Simulation summary

HSE run on Ag5Cu3 (P4/mmm), Pb substituting for Ag (site 2 of 3), 1 in 20 (remark: doubtful: it includes the strain energy of another functional's geometry) finished: substitution energy = 0.2 eV
MGGAC run on triclinic ZrS2Br2 (P-1), nanosheet, 4L finished: electron affinity = 4.8 eV
LDA run on V2Cr2Al5 (Immm) finished: density of states within about 0.4 eV of the Fermi level = 0.926 states/eV per atom, spin polarisation near the Fermi level = 1.70 %, largest spin moment on one atom = 0.781 μB
HSE run on Mn2CoSb (F-43m), (110) surface, 4.2 Å film finished: theoretical band gap = 0.0 eV
GGA-PBEsol run on (010) orthorhombic Nb5Mo surface (Cmmm), 6.8-Å-thick slab finished: work function = 4.6 eV
HSE run on chalcopyrite CdGeP2 (I-42d), chlorine replacing phosphorus (ClP), sublattice concentration 1/16 finished: lattice constant a = 5.764 Å, lattice constant c = 11.05 Å, mean distance from the doped site to its 4 nearest neighbours = 2.777 Å, change in volume per atom = 1.925 %
r²SCAN run on tetragonal TiAu2 (I4/mmm) finished: density of states within about 0.4 eV of the Fermi level = 0.500 states/eV per atom, spin polarisation near the Fermi level = 42.53 %, largest spin moment on one atom = 0.394 μB
HSE run on (001) tetragonal RhNi4Cu4 surface (I4/mmm), 5.3-Å-thick slab (remark: doubtful) finished: work function = 4.3 eV
r²SCAN run on tetragonal TiNbRu6 (P4/mmm), neutral titanium on the ruthenium site (TiRu) (next to 8 Ru and 4 Ti), relative to the pure elements, supercell of 32 atoms finished: defect formation energy = -0.7 eV
GGA-PBEsol run on CoPdP (P4/nmm), (100) surface, 3.6 Å film finished: work function = 4.9 eV
r²SCAN run on orthorhombic Ca2Ir3NiGe4 (C222), indium replacing germanium (InGe) (site 1 of 3), sublattice concentration 1/12 finished: lattice constant a = 5.863 Å, lattice constant b = 5.859 Å, lattice constant c = 10.40 Å, mean distance from the doped site to its 4 nearest neighbours = 2.637 Å, change in volume per atom = 1.257 %
HSE run on orthorhombic MgZnHfO4 (Imma), neutral zinc on the magnesium site (ZnMg), simulation box of 28 atoms finished: theoretical widest gap near the Fermi level = 4.545 eV, theoretical gap between filled and empty levels = 4.545 eV